Computed values

Within HSE06@PBE, BaBi2Mg2 in P-3m1 (cell parameters taken from BaMg2Sb2) is found to have a computed direct band gap of 1.214 eV.